Calculated properties

At the mTASK level, rhombohedral GeRhF6 in R-3, no. 148 shows a density of states within about 0.2 eV of the Fermi energy of 0.424 states/eV per atom, a spin polarization near the Fermi level of 100 % and a maximum site-projected spin moment of 0.914 μB.